DFT results

1. cubic ordered Sn0.125Si0.375Ge0.5 (space group P-43m): r2SCAN+SOC ΔE_mix vs. F-43m SiGe and F-43m SnGe 41.60 meV/atom
2. trigonal Cs2SnH6 (space group P-3m1): r2SCANh cell volume per atom 18.1 Å3/atom